Ir2Rh2CoCa2B4 [Fmmm] by DFT (r2SCAN) => average net Bader charge per Ca atom 1.41 e, average net Bader charge per Co atom -0.08 e, average net Bader charge per Rh atom -0.50 e, average net Bader charge per Ir atom -0.64 e, average net Bader charge per B atom -0.12 e
Mg2La3Sb3O14 [R-3m] by DFT (r2SCAN) => bulk modulus B 160 GPa